We ran r²SCAN on HSE06 geometries on a pair made of Al replacing B and a B-on-N antisite defect in h-boron nitride (at the measured lattice, charge -1, spin 1/2, about Cs symmetry, nucleus: N with 3 B at 1.43 to 1.47 Å, 2.51 Å from the atom with the most spin, mean of 2 alike) (remark: in a test radical the isotropic part was over 25% off the all-electron value) and found that its isotropic ¹⁴N hyperfine coupling a is 11.8 MHz and its axial ¹⁴N hyperfine coupling b (A∥ = a + 2b) is 2.04 MHz.
We ran r²SCAN on HSE06 geometries on Hg replacing Si in beta-trisilicon tetranitride (P6₃/m) (charge -3, spin 1/2, about Cs symmetry, nucleus: N with 2 Si at 1.65 Å and 1 Hg at 2.21 Å, 2.21 Å from the atom with the most spin) (remark: this charge is never the stable one; in a test radical the isotropic part was over 25% off the all-electron value) and found that its isotropic ¹⁴N hyperfine coupling a is 23.5 MHz and its axial ¹⁴N hyperfine coupling b (A∥ = a + 2b) is 8.38 MHz.
We ran DD-PBE0 on HSE06 geometries on a pair made of O replacing N and S replacing N in wurtzite aluminium nitride (P6₃mc) (charge +1, spin 1/2, about C1 symmetry, nucleus: N with 4 Al at 1.86 to 1.89 Å, 3.29 Å from the atom with the most spin) (remark: this charge is never the stable one) and found that its isotropic ¹⁴N hyperfine coupling a is 29.5 MHz, its axial ¹⁴N hyperfine coupling b (A∥ = a + 2b) is 2.68 MHz, its quadrupole coupling eQVzz/h of ¹⁴N is -0.21 MHz and its net spin on the atom (in its Voronoi cell) is 0.065 electrons.
We ran PBEsol on HSE06 geometries on a pair made of S replacing N and the Ga vacancy in hexagonal gallium(III) nitride (charge 0, spin 1, about C1 symmetry, nucleus: N with 3 Ga at 1.93 to 1.94 Å, with the most spin, mean of 2 alike) and found that its isotropic ¹⁴N hyperfine coupling a is 12.1 MHz, its axial ¹⁴N hyperfine coupling b (A∥ = a + 2b) is 14.9 MHz, its quadrupole coupling eQVzz/h of ¹⁴N is 2.50 MHz and its net spin on the atom (in its Voronoi cell) is 0.656 electrons.
When a pair made of Ga replacing Al and N replacing O in sapphire (aluminium oxide) (charge 0, spin 1/2, about C1 symmetry, nucleus: N with 1 Ga at 1.89 Å and 3 Al at 1.89 to 2.03 Å, part of the defect and with the most spin) is calculated with HSE06, the isotropic ¹⁴N hyperfine coupling a is 20.9 MHz, the axial ¹⁴N hyperfine coupling b (A∥ = a + 2b) is 38.4 MHz, the quadrupole coupling eQVzz/h of ¹⁴N is 5.88 MHz, the field-gradient asymmetry η is 0.25, the net spin on the atom (in its Voronoi cell) is 0.814 electrons and the net s spin on the atom (in its PAW sphere) is 0.018 electrons.
When Al on Si's site next to P on Si's site in Si2N2O (Cmc21) (charge +1, spin 1/2, about C1 symmetry, nucleus: N with 2 Si at 1.69 to 1.71 Å and 1 Al at 1.80 Å, 2.88 Å from the atom with the most spin) is calculated with HSE06, the isotropic ¹⁴N hyperfine coupling a is 5.82 MHz, the axial ¹⁴N hyperfine coupling b (A∥ = a + 2b) is 3.45 MHz, the quadrupole coupling eQVzz/h of ¹⁴N is -1.26 MHz, the field-gradient asymmetry η is 0.76, the net spin on the atom (in its Voronoi cell) is 0.064 electrons and the net s spin on the atom (in its PAW sphere) is 0.003 electrons.